Compound & Symmetry & Case & Theory & Remark & Result \\
\hline
Hf$_4$TiSe$_{10}$ & - & ultrathin sheet, biaxially strained in plane by -1% & r2SCAN & - & ionization potential 5.70 eV \\
Li$_2$MgPb & Fm$\bar{3}$m, no. 225 & - & PBE+SOC & - & D(E) averaged from about 0.2 eV below to about 0.2 eV above E$_F$ 0.251 states/eV per atom; mean Fermi velocity ⟨v$_F$⟩ 8.004 10⁵ m/s \\
wurtzite BeSe & P6$_3$mc, no. 186 & - & PBEsol & - & cell volume per atom 16.9 Å³ per atom \\
TaSbO$_5$ & Pm, no. 6 & - & LDA & doubtful & mean distance to the closest neighbouring atom 1.913 Å; cell parameter along the b axis 3.813 Å; unit-cell parameter c 6.692 Å; average nearest-neighbor distance at the 6-coordinate Sb site 1.968 Å \\
In$_3$GaP$_3$Sb & Pm, no. 6 & - & PET-OMAD-S (machine-learned potential) & - & cell volume per atom 26.1 Å³ per atom \\
MgCdTe$_2$ & I$\bar{4}$2d, no. 122 & +3% [001] uniaxial strain & PBEsol & - & unit-cell parameter a 6.380 Å; unit-cell parameter c 13.34 Å; mass density 4.795 g/cm^3; mean distance to the closest neighbouring atom 2.798 Å; smallest first-neighbour distance of tellurium 2.792 Å; maximum first-shell Te–neighbour separation r$_{max}$ 2.818 Å \\
2H-WSe$_2$ & P6$_3$/mmc, no. 194 & (0001) biaxial strain, ε = -2% & PBE+D3(BJ) & - & ε$_{zz}$ (z normal to the (0001) plane) 0.790 % \\
WHfSe$_2$Te$_2$ & P$\bar{6}$m2, no. 187 & - & r2SCAN & - & D(E) averaged from about 0.2 eV below to about 0.2 eV above E$_F$ 0.603 states/eV per atom \\